Simulation summary

rhombohedral IrAlSi₆ in R3̄m, (011̄2) slab by r2SCAN meta-GGA → surface energy 1.35 J/m²